Simulation summary

[HISS] In vacancy near the interface of HfO2 on In-terminated InAs(001), interface 2: lower cation-terminated InAs(001) against HfO2, depth in InAs: 1.0 Å, nearest neighbors of site: 2 As + 2 O (remark: one site in one model; shallow levels aren't counted; the defect moves or rebonds away from this site): stable charge with the Fermi level at the VBM of InAs = 3 e, stable charge with the Fermi level at the CBM of InAs = 1 e